Calculated properties

Calculations on a N–vacancy defect pair (N$_{\mathrm{S}}$–V$_{\mathrm{S}}$) in 2H-moly disulfide (2H polytype, lattice parameters from experiment, C3v defect in the +1 charge state) with RPBE (remark: the structure may be metastable in r2SCAN) yield an average N–Mo bond length over 3 bonds to the defect N of 1.940 Å.